DFT results

When the etch step (*O)2SiF2 + HCl(g) + H2O(g) → (*O)SiClF2 + *OH + H2O(g) (HCl breaking the Si-O back bond, with H2O as the proton's relay; once the site has reacted with 1 HF) on hydroxylated α-cristobalite SiO2(101) with 4.9 single silanols per nm² (1.63 nm^2 surface supercell) is calculated with rev-vdW-DF2//r2SCAN+rVV10 (remark: r2SCAN+rVV10 missed its lab check on barriers; a higher saddle may lie on the way; the saddle covers only a later part of the step; the saddle covers only part of the step), the activation barrier (from the adsorbed state) is 1.02 eV.
We ran RPBE//r2SCAN+rVV10 on the reaction BCl* → B* + Cl* (decomposition of an adsorbed fragment; the group's Cl moves to a surface Ge atom that is two bonds from its site) bridging the two atoms of one dimer (Ge and Ge) on clean Si(001)-2×1 apart from a top layer of Ge (slab area 2.36 nm² per cell) (remark: r2SCAN+rVV10 missed its lab check on barriers; a state with two lone dangling bonds may have a lower, spin-polarized form; the reference surface isn't in its lowest form) and found that its activation barrier is 1.49 eV and its reverse barrier is 0.48 eV.